{"formula": "m-zirconium oxide", "case": "Cl-Sr pair (Cl_O–Sr_Zr), charge -2, spin 1/2, on the O site with 3 Zr at a mean 2.09 Å, about C1 symmetry, nucleus: Cl with 2 Zr at 2.45 to 2.49 Å, 2 O at 2.60 to 2.68 Å and 1 Sr at 2.74 Å, part of the defect, 2.49 Å from the atom with the most spin", "xc": "r2SCAN on HSE06 geometries", "remark": "the sign means little, as η is near 1", "³⁵Cl quadrupole coupling constant [MHz]": -12.7}